With r2SCAN+rVV10, we obtain for V$_{7}$Li$_{2}$Si$_{4}$S$_{16}$ (Pm) a bulk modulus B$_{0}$ of 69 GPa. With r2SCAN, we obtain for W$_{5}$Ti$_{2}$CsSi$_{14}$N$_{28}$ (Pm) a bulk modulus B$_{0}$ of 79 GPa. With r2SCAN+rVV10, we obtain for Na4Li2RhSb4 (P4/mnc) a bulk modulus B$_{0}$ of 41 GPa. With r2SCAN+rVV10, we obtain for W$_{4}$In$_{3}$N$_{6}$ (P$\bar{6}$m2) a bulk modulus B$_{0}$ of 207 GPa. With r2SCAN+rVV10, we obtain for SnBa$_{2}$P$_{2}$Te (Pnma) a bulk modulus B$_{0}$ of 21 GPa. Calculations on AlZn$_{12}$Mg$_{3}$OF$_{31}$ (Cm) with r2SCAN+rVV10 yield a bulk modulus B$_{0}$ of 119 GPa. With r2SCAN+rVV10, we obtain for VPtKS$_{4}$ (P4$_{2}$/mnm) a bulk modulus B$_{0}$ of 24 GPa. Calculations on V$_{3}$NiY$_{4}$O$_{16}$ (C222) with r2SCAN+U yield a bulk modulus B$_{0}$ of 135 GPa. Calculations on VO(SO$_{4}$) (vanadium(IV) oxide sulfate) (Cc) with r2SCAN+U+rVV10 yield a bulk modulus B$_{0}$ of 83 GPa. Calculations on MnVZr$_{2}$Ge$_{2}$ (P$\bar{4}$m2) with r2SCAN yield a bulk modulus B$_{0}$ of 125 GPa. With r2SCAN, we obtain for Al$_{12}$Si (Im$\bar{3}$) a bulk modulus B$_{0}$ of 80 GPa. With r2SCAN+rVV10, we obtain for Tc$_{3}$Mo$_{3}$Rb$_{2}$Sb$_{3}$Se$_{3}$ (P$\bar{6}$) a bulk modulus B$_{0}$ of 34 GPa. Calculations on AgAuAl2O4 (P-6m2) with r2SCAN yield a bulk modulus B$_{0}$ of 184 GPa. Calculations on In$_{7}$MnAg$_{8}$Te$_{12}$Se$_{3}$I (P1) with r2SCAN+rVV10 yield a bulk modulus B$_{0}$ of 42 GPa. Calculations on InNa$_{5}$O$_{4}$ (Pmmn) with r2SCAN yield a bulk modulus B$_{0}$ of 56 GPa. Calculations on Mg$_{2}$CuLiTe$_{3}$ (Cmcm) with r2SCAN yield a bulk modulus B$_{0}$ of 26 GPa. Calculations on Rb2HgBe15NiHf16Te16 (P1) with r2SCAN+rVV10 yield a bulk modulus B$_{0}$ of 35 GPa. Calculations on SnSi$_{9}$ (P2$_{1}$) with r2SCAN+rVV10 yield a bulk modulus B$_{0}$ of 91 GPa. With r2SCAN, we obtain for Li3Cu4O8 (P-1) a bulk modulus B$_{0}$ of 60 GPa. Calculations on Bi$_{2}$Mg$_{5}$Te$_{2}$ (P4$_{2}$/nmc) with r2SCAN+rVV10 yield a bulk modulus B$_{0}$ of 37 GPa. Calculations on MnCuPO$_{4}$ (Cmcm) with r2SCAN+U yield a bulk modulus B$_{0}$ of 136 GPa. With r2SCAN, we obtain for Sc8RhTi31N40 (P4/m) a bulk modulus B$_{0}$ of 274 GPa. With r2SCAN, we obtain for Pt$_{2}$Ru (P$\bar{3}$m1) a bulk modulus B$_{0}$ of 289 GPa. With r2SCAN, we obtain for Pd$_{6}$PrCa (P4/mmm) a bulk modulus B$_{0}$ of 116 GPa.